Calculated properties

Compound	Case	Functional	Remark	Result
insertion reaction BCl3 + GeH2 → BCl2GeH2Cl in the gas phase	-	PBE0-D3(BJ)//ωB97X-D3(BJ)	-	enthalpy of reaction at 298 K -157.0 kJ mol⁻¹
single Pb adatom on a free-standing pristine InSe monolayer	-	rev-vdW-DF2 on r2SCAN+rVV10 geometries	not checked against measurements	cross-layer diffusion barrier starting at the landing site 1.60 eV
the reaction CH3CH(CH3)OH* → CH3CH(CH3)O* + H* on Ru(0001) precovered with 5.9 CH3 per nm²	1.02 nm² cell	optB88-vdW//rev-vdW-DF2	the same calculation in rev-vdW-DF2 missed its lab check on clean surfaces' barriers	reaction barrier measured from the adsorbed reactant 0.57 eV; change in transition-state energy from the clean surface, with both energies relative to the gas -0.01 eV
Y/Ti co-doped o-HfO2 (nonpolar Pbcn, 12.5 cation% Y, 6.25 cation% Ti, 3.12% of O sites vacant for charge compensation)	stress-free, one quasi-random Hf26Y4Ti2O62 cell	r2SCAN+rVV10	-	ECN of O 2.8; average bond length of O 2.074 Å
amorphous indium gallium zinc oxide with an atomic ratio of In:Ga:Zn = 1:1:4	Zn atom (bonded to 4 O at 1.89 to 2.07 Å), defect-free, quenched sample 5	r2SCAN with semicore states	such values missed their lab check; a learned potential made the glass	⁶⁷Zn C_Q -19.4 MHz
interstitial H near the interface of Al2SiO5 on GaN(0001)	5.1 Å into the GaN from interface 2, the N face, (000-1), of GaN against Al2SiO5, bonded to 1 N at charge +1, bonded to 3 Ga at charge -1	HISS	one site in one model; one charge is only metastable; the same calculation in HSE06 missed its lab check	(+1/0) charge transition level above the VBM of GaN 5.13 eV
aqueous oxidation of the Ge-Ge bond of Ge(OGeH3)(GeH3)2-GeH3 (a cluster model of germanium under its native oxide) by H2O2	3 further explicit waters, etchant at 1 mol/L, one-step oxidation	ωB97M-V/SMD//B3LYP-D4	this method missed its lab check; ωB97M-V's barriers for Ge and SiGe are far above those from measured etch rates	gas-phase electronic energy term in the Gibbs free energy barrier ΔG‡ at 25 °C 55.7 kJ mol⁻¹; implicit solvation term in ΔG‡ (25 °C) 37.5 kJ mol⁻¹; ZPE part of the Gibbs barrier (25 °C) 0.0 kJ mol⁻¹; finite-temperature enthalpy correction to the Gibbs free energy barrier (without ZPVE) at 25 °C 0.3 kJ mol⁻¹; entropy term (-TΔS) of the free energy barrier at 25 °C 55.0 kJ mol⁻¹
AlGaSSe2 monolayer (α-In2Se3 type, Se-Al-S-Ga-Se bottom to top)	the polar form is the one with its fourfold metal below, in a form that is polar, but stacked as AbBaC, on the polar form's lattice	LDA	not checked against measurements	ΔE relative to the polar phase 3.87 meV per 5-atom cell
pristine β-Si3N4(10-10)	etch step HF(g) → F (on 1 Si) + H (on 1 N), with the surface's N-Si parted (HF splitting its H-F bond, starting over Si and N), 1.32 nm² cell	r2SCAN+rVV10	-	ΔE_ZPE, adsorbed reactant to TS -0.05 eV; ΔE_ZPE of the transition state vs. separated reactants 0.03 eV; ΔZPE_ads (before reaction) 0.08 eV; zero-point energy correction to the reaction energy relative to the separated reactants 0.14 eV
amorphous In-Ga-O with In:Ga = 2:1	In atom (bonded to 6 O; 3.75 Å from the defect) at an O vacancy (charge 0; the missing O was bonded to 2 In and 1 Ga; nearest metals In at 1.6 Å, Ga at 1.7 Å, In at 2.6 Å, In at 3.3 Å and In at 3.6 Å)	r²SCAN	not checked against measurements; a learned potential made the glass; with the core hole its sign may differ	initial-state In 1s binding energy relative to the average for indium in the defect-free film -0.13 eV; In 1s binding energy shift without final-state effects, relative to the same atom in the absence of the defect -0.04 eV
unsupported (101) nanosheet comprising 6 cationic layers of t-ZrO2 (P42/nmc)	indexed on a 3.6 × 3.6 × 5.2 Å cell, with 2 H2O taken up on each face, doped with 1 Si for Zr per 45 Å² cell, dopants in the middle layers	PBEsol on r2SCAN+rVV10 geometries	not checked against measurements; sensitive to the arrangement of H	doping-induced change in vacuum-level offset (absolute value) 0.00 eV
gas-phase reaction Rh(acac) + H2S → RhH(acac)(SH)	acac: acetylacetonate	PBE0-D3(BJ)//ωB97X-D3(BJ)	the same calculation in ωB97M-V missed its lab check on activation energies; a ground state's spin is unsure	enthalpy of the singlet transition state for step 2 of 2 relative to the separated reactants at 298 K -122.1 kJ mol⁻¹
gaseous Zr(SiMe3)(OMe)3	name: trimethoxo(trimethylsilyl)zirconium	ωB97X-D3(BJ)	-	interatomic distance d(Zr-Si) 2.722 Å; central atom–ligand distance d(Zr–O) 1.923 Å; O–Zr–O angle 115 deg; θ_min(O–Zr–Si) 102 deg; maximum O-Zr-Si angle 103 deg
single niobium atom on the (110) face of rhodium	-	RPBE	the same calculation in r2SCAN+rVV10 missed its lab check on metal adatoms; the adatom is metastable, as it's lower once it enters or rearranges the surface	energy of adsorption from the free atom (negative for stable adsorption) -6.902 eV
the reaction Ta(CH3O)5(NH)* → Ta(CH3OH)(CH3O)4N* on N-terminated ε-TaN(10-11)	-	rev-vdW-DF2	this method missed its lab check	reaction barrier measured from the adsorbed reactant 1.14 eV
protonolysis reaction RhClF5(g) + HCl(g) → RhCl2F4(g) + HF(g)	-	CCSD(T)//ωB97X-D3(BJ)	the same calculation in ωB97M-V missed its lab check on transition metals' reaction enthalpies; a species has a lower, rearranged form	enthalpy of reaction at 298 K -96.4 kJ mol⁻¹